First-principles data

CoZr4 (#72)
functional: DFT (r2SCAN)
DOS near EF (about ±0.2 eV): 1.171 states/eV per atom

AgCu3 (Pmmn), on the lattice of AgAl3
functional: MS-B86bl
DOS near EF (about ±0.2 eV): 0.358 states/eV per atom